Simulation summary

trigonal Ag7Ga2 (No. 164) was studied in PET-OMat-S (machine-learned potential), where its bulk elastic modulus equals 80 GPa.

Sr2GeO2S2 (C2/m) (on the lattice of Sr2SnO2S2) was studied in DFT-r2SCAN, where its bulk elastic modulus equals 48 GPa.

rhombohedral Kr (No. 166) was studied in PET-OMat-S+D3(BJ) (machine-learned potential), where its bulk elastic modulus equals 4 GPa. As measured, Kr (fcc, Fm-3m) has a bulk modulus of 3.5 GPa.

Within DFT (LDA), IrAl2 (Fm-3m) is found to have a bulk elastic modulus of 152 GPa.

tetragonal CuGaCl4 (No. 82) was studied in WC, where its bulk elastic modulus equals 10 GPa.

LuC2 (C2/c) (on the lattice of GdC2) was studied in PET-OMat-S (machine-learned potential), where its bulk elastic modulus equals 45 GPa.

Within DFT-PBEsol, CsRbH2 (P4/mmm) is found to have a bulk elastic modulus of 15 GPa.

Within PET-OMat-S (machine-learned potential), tetragonal VRuPd2 (No. 123) is found to have a bulk elastic modulus of 213 GPa.